Simulation summary

cadmium zinc selenide Cd3ZnSe4 (P-43m), neutral Zn self-interstitial, 32-atom supercell, referenced to the pure elements; LAK (remark: doubtful: it includes the strain energy of another functional's geometry); ΔEf 2.56 eV
Mg-Sc-Pt compound MgSc3Pt2 (Pmc2_1), neutral Pt on the Mg site, 24-atom supercell, referenced to the pure elements; optB88-vdW (remark: doubtful: it includes the strain energy of another functional's geometry); ΔEf -0.50 eV
cadmium mercury zinc telluride CdHg2Zn3Te6 (Cm), neutral Cd on the Hg site (site 2 of 2), 36-atom supercell, referenced to the pure elements; PET-OMat-S (machine-learned potential); ΔEf -0.62 eV
titanium hafnium niobium carbide TiHf5NbC7 (Cm), neutral Hf vacancy (site 5 of 5), 42-atom supercell, referenced to the pure elements; PET-MAD-S 1.6 (machine-learned potential); ΔEf 9.33 eV
In6AsSb5 (C2), neutral Sb vacancy (site 5 of 5), 36-atom cell, from the pure elements; GGA-PBEsol; ΔEf 2.31 eV
Sc4Sb3Te (Cmmm), neutral B interstitial defect, 32-atom supercell, referenced to the pure elements; r2SCAN+SOC (remark: doubtful: it includes the strain energy of another functional's geometry); ΔEf 2.64 eV
niobium tungsten molybdenum sulfide NbW2Mo2S10, neutral S vacancy (next to 2 Mo and 1 Nb) in a sheet, 30-atom supercell, referenced to the pure elements; r²SCAN (remark: doubtful: it includes the strain energy of another functional's geometry); ΔEf 2.84 eV
zirconium tin oxide Zr6Sn2O (P4/mnc), neutral Sn on the Zr site (14-fold site), 36-atom supercell, referenced to the pure elements; r²SCAN; ΔEf 1.02 eV